Task: estimate the r²SCAN+rVV10 result for osmium palladium arsenide (OsPdAs4) (Fdd2, orthorhombic).
Answer: formation energy -0.30 eV per atom